| formula | system | theory | remark | ¹⁷O quadrupole coupling C_Q (eQV_zz/h) [MHz] | asymmetry parameter η of the electric field gradient tensor |
|---|---|---|---|---|---|
| a-InGaZnO4 model prepared by cooling at 270 K/ps | O atom (neighbours Ga at 1.91 Å (which has 5 O), Ga at 1.91 Å (5 O), In at 2.20 Å (5 O); 3.59 Å from the defect) at an O vacancy holding one H (charge -1; as H on metal; the missing O was bonded to 2 In and 1 Ga; nearest metals Zn at 1.5 Å, In at 1.9 Å, Zn at 2.1 Å, Zn at 2.6 Å and Ga at 3.0 Å) | r²SCAN | such values missed their lab check; a learned potential made the glass; metals trap two of the electrons, and in HSE06 such forms are almost never as stable as charge +1; includes a lasting rearrangement of the glass | 3.28 | 0.73 |